Calculated properties

GGA-PBE run on InGaAlAs3 in #156, (11-20) face, 8.3 Å slab finished: surface formation energy = 0.52 J/m2
GGA-PBE run on rock-salt scandium nitride, (001) face, 15.8 Å slab finished: surface formation energy = 1.17 J/m2
GGA-PBEsol run on W2CO in #156, (11-20) face, 7.3 Å slab finished: surface formation energy = 1.02 J/m2
SevenNet-0 (machine-learned potential) run on YFe2Si2 in I4/mmm, (100) surface, 3.9 Å film finished: surface formation energy = 1.78 J/m2
WC run on PtNiSi2 in #99, (110) face, 4.6 Å slab (remark: doubtful: it includes the strain energy of another functional's geometry) finished: surface formation energy = 1.10 J/m2
SevenNet-l3i5 (machine-learned potential) run on MgInAlO4 in #160, (11-20) face, 6.6 Å slab finished: surface formation energy = 1.11 J/m2
r²SCAN+D3(BJ) run on Ga2GeTe in #160, (11-20) face, 6.2 Å slab (remark: doubtful: it includes the strain energy of another functional's geometry) finished: surface formation energy = 0.68 J/m2
PET-OMAD-S (machine-learned potential) run on In2GaNAs2 in #44, (100) face, 3.8 Å slab finished: surface formation energy = 0.39 J/m2
GGA-PBEsol run on WP2 in C2/m, (100) surface, 7.4 Å film finished: surface formation energy = 1.82 J/m2
DFT-LDA run on MgAl in #227, (001) face, 8.5 Å slab (remark: doubtful: it includes the strain energy of another functional's geometry) finished: surface formation energy = 0.97 J/m2
PBE+D3 run on β-GaAlO3, (100) face, 17.7 Å slab (remark: doubtful: it includes the strain energy of another functional's geometry) finished: surface formation energy = 0.70 J/m2
SevenNet-l3i5 (machine-learned potential) run on trigonal tellurium in #152, (0001) face, 6.0 Å slab finished: surface formation energy = 0.23 J/m2